crystal  symmetry  case  method  conduction band minimum below the vacuum level [eV]
Mg2ZnS2Se(100) surface  Cmc21, orthorhombic  slab thickness = 17.9 Å  HSE06 hybrid DFT  2.79